gaseous VOCl2 (name: dichlorooxovanadium) was studied in B2GP-PLYP-D3(BJ)//ωB97X-D3(BJ) (remark: not checked against measurements; spin-contaminated), where its E(neutral) − E(anion) at the anion's equilibrium geometry equals 3.00 eV.

Within ωB97M-V//ωB97X-D3(BJ), gaseous CoO(OH)2 (name: dihydroxooxocobalt) (remark: not checked against measurements; spin-contaminated) is found to have an E(neutral) − E(anion) at the anion's equilibrium geometry of 3.92 eV.

gaseous TaClBr2 (name: dibromochlorotantalum) was studied in B2GP-PLYP-D3(BJ)//ωB97X-D3(BJ) (remark: not checked against measurements), where its E(neutral) − E(anion) at the anion's equilibrium geometry equals 1.78 eV.

gaseous c-C5F10 (name: decafluorocyclopentane) was studied in B2GP-PLYP-D3(BJ)//ωB97X-D3(BJ) (remark: not checked against measurements), where its E(neutral) − E(anion) at the anion's equilibrium geometry equals 1.77 eV.

gaseous PtMe2(cod) (name: (1,5-cyclooctadiene)dimethylplatinum) was studied in B2GP-PLYP-D3(BJ)//ωB97X-D3(BJ) (remark: not checked against measurements; more diffuse functions might bind the anion more; the ion is at best metastable), where its E(neutral) − E(anion) at the anion's equilibrium geometry equals 0.12 eV.

gaseous RuF2(NH2) (name: amidodifluororuthenium) was studied in ωB97M-V//ωB97X-D3(BJ) (remark: not checked against measurements), where its E(neutral) − E(anion) at the anion's equilibrium geometry equals 2.21 eV.

gaseous ZrEt (name: ethylzirconium) was studied in CCSD(T)//ωB97X-D3(BJ) (remark: not checked against measurements; spin-contaminated), where its E(neutral) − E(anion) at the anion's equilibrium geometry equals 0.74 eV.

gaseous WS3 (name: tungsten trisulfide) was studied in r2SCAN-D4//ωB97X-D3(BJ) (remark: not checked against measurements; lacks the spin-orbit correction), where its E(neutral) − E(anion) at the anion's equilibrium geometry equals 4.08 eV.

Within B2GP-PLYP-D3(BJ)//ωB97X-D3(BJ), gaseous VO2F (name: fluorodioxovanadium) (remark: not checked against measurements; the double hybrid and the other functionals disagree) is found to have an E(neutral) − E(anion) at the anion's equilibrium geometry of 2.22 eV.

gaseous BMe(AsH3) (name: (arsine)(methyl)boron) was studied in CCSD(T)//ωB97X-D3(BJ) (remark: not checked against measurements; spin-contaminated; the ion is at best metastable), where its E(neutral) − E(anion) at the anion's equilibrium geometry equals 0.63 eV.

Within ωB97M-V//ωB97X-D3(BJ), gaseous CoCp(CO)(PH3) (name: carbonyl(cyclopentadienyl)(phosphine)cobalt) (remark: not checked against measurements; spin-contaminated) is found to have an E(neutral) − E(anion) at the anion's equilibrium geometry of 0.73 eV.

Within B2GP-PLYP-D3(BJ)//ωB97X-D3(BJ), gaseous Hf(SiH3)(OMe)3 (name: trimethoxo(silyl)hafnium) (remark: not checked against measurements; the ion is at best metastable) is found to have an E(neutral) − E(anion) at the anion's equilibrium geometry of 0.83 eV.

gaseous GeMe3Br (name: bromotrimethylgermane) was studied in B2GP-PLYP-D3(BJ)//ωB97X-D3(BJ) (remark: not checked against measurements; the ion is at best metastable), where its VDE of the anionic complex of weakly interacting fragments equals 3.45 eV.

gaseous Co(C2Me2)(CO)(NO) (name: (2-butyne)(carbonyl)(nitrosyl)cobalt) was studied in PBE0-D3(BJ)//ωB97X-D3(BJ) (remark: not checked against measurements; not a one-electron transition, so may not be a spectrum's first strong band), where its E(neutral) − E(anion) at the anion's equilibrium geometry equals 1.43 eV.

gaseous CoMe(CO)4 (name: tetracarbonyl(methyl)cobalt) was studied in ωB97M-V//ωB97X-D3(BJ) (remark: not checked against measurements; spin-contaminated), where its anion vertical detachment energy (after anion rearrangement) equals 2.42 eV.

gaseous CoCp(CO) (name: carbonyl(cyclopentadienyl)cobalt) was studied in B2GP-PLYP-D3(BJ)//ωB97X-D3(BJ) (remark: not checked against measurements; spin-contaminated), where its E(neutral) − E(anion) at the anion's equilibrium geometry equals 0.88 eV.

gaseous Ni(CO)3(NCMe) (name: (acetonitrile)tricarbonylnickel) was studied in r2SCAN-D4//ωB97X-D3(BJ) (remark: not checked against measurements), where its VDE of the anionic complex of weakly interacting fragments equals 1.93 eV.

gaseous Rh(Me-amd)(CO) (name: carbonyl(N,N'-dimethylacetamidinato)rhodium) was studied in PBE0-D3(BJ)//ωB97X-D3(BJ) (remark: not checked against measurements; lacks the spin-orbit correction), where its E(neutral) − E(anion) at the anion's equilibrium geometry equals 1.72 eV.

gaseous TaCl2(OH) (name: dichloro(hydroxo)tantalum) was studied in CCSD(T)//ωB97X-D3(BJ) (remark: not checked against measurements), where its E(neutral) − E(anion) at the anion's equilibrium geometry equals 1.47 eV.

gaseous ZrCp (name: (cyclopentadienyl)zirconium) was studied in r2SCAN-D4//ωB97X-D3(BJ) (remark: not checked against measurements), where its E(neutral) − E(anion) at the anion's equilibrium geometry equals 0.64 eV.

Within PBE0-D3(BJ)//ωB97X-D3(BJ), gaseous SiHMeCl2 (name: dichloro(methyl)silane) (remark: not checked against measurements; the ion is at best metastable) is found to have an E(neutral) − E(anion) at the anion's equilibrium geometry of 2.37 eV.

gaseous SiF3(OEt) (name: ethoxytrifluorosilane) was studied in CCSD(T)//ωB97X-D3(BJ) (remark: not checked against measurements; the ion is at best metastable), where its E(neutral) − E(anion) at the anion's equilibrium geometry equals 1.67 eV.

Within ωB97M-V//ωB97X-D3(BJ), gaseous SiH3(iPr-amd) (name: (N,N'-diisopropylacetamidinato)silane) (remark: not checked against measurements; the ion is at best metastable) is found to have an E(neutral) − E(anion) at the anion's equilibrium geometry of 0.70 eV.

gaseous SeMe(iPr) (name: isopropyl(methyl)selenium) was studied in ωB97M-V//ωB97X-D3(BJ) (remark: not checked against measurements; spin-contaminated; the ion is at best metastable), where its VDE of the anionic complex of weakly interacting fragments equals 1.88 eV.

gaseous PbOCl2 (name: dichlorooxolead) was studied in CCSD(T)//ωB97X-D3(BJ) (remark: not checked against measurements; not a one-electron transition, so may not be a spectrum's first strong band), where its E(neutral) − E(anion) at the anion's equilibrium geometry equals 4.80 eV.

gaseous SeEtCl (name: chloro(ethyl)selenium) was studied in CCSD(T)//ωB97X-D3(BJ) (remark: not checked against measurements; spin-contaminated), where its E(neutral) − E(anion) at the anion's equilibrium geometry equals 2.83 eV.

gaseous RhI3 (name: rhodium triiodide) was studied in ωB97M-V//ωB97X-D3(BJ) (remark: not checked against measurements; unsure, as CCSD(T) disagrees; a ground state's spin is unsure; not a one-electron transition, so may not be a spectrum's first strong band; probably a little low, as the bonds to iodine come out too short), where its E(neutral) − E(anion) at the anion's equilibrium geometry equals 4.56 eV.

gaseous In(NMe3) (name: (trimethylamine)indium) was studied in ωB97M-V//ωB97X-D3(BJ) (remark: not checked against measurements; more diffuse functions might bind the anion more; the ion is at best metastable), where its E(neutral) − E(anion) at the anion's equilibrium geometry equals -0.03 eV.

gaseous Fe(CO)(NO) (name: carbonyl(nitrosyl)iron) was studied in PBE0-D3(BJ)//ωB97X-D3(BJ) (remark: not checked against measurements; an electronic state is unsure), where its E(neutral) − E(anion) at the anion's equilibrium geometry equals 1.72 eV.

Within PBE0-D3(BJ)//ωB97X-D3(BJ), gaseous CF3OCF=CF2 (name: perfluoro(methyl vinyl ether)) (remark: not checked against measurements) is found to have an E(neutral) − E(anion) at the anion's equilibrium geometry of 2.27 eV.

gaseous Si(nPr)F3 (name: trifluoro(propyl)silane) was studied in r2SCAN-D4//ωB97X-D3(BJ) (remark: not checked against measurements; the ion is at best metastable), where its E(neutral) − E(anion) at the anion's equilibrium geometry equals 1.67 eV.

Within ωB97M-V//ωB97X-D3(BJ), gaseous BCl(NH3) (name: amminechloroboron) (remark: not checked against measurements; the ion is at best metastable) is found to have a VDE of the anionic complex of weakly interacting fragments of 1.64 eV.